At the DFT-HSE06 level, orthorhombic CoZnTi₄N₂ (Amm2) (remark: doubtful: the cell and its end members may not have kept one structure) shows a mixing enthalpy with respect to Cmcm Ti₂ZnN and Cmcm Ti₂CoN of -1.289 meV atom⁻¹.